Computed values

DFT (LDA) run on CsNaZn2P2 in P4mm (remark: without LO-TO splitting) finished: maximum zone-center phonon frequency (no LO-TO splitting) = 307 cm^-1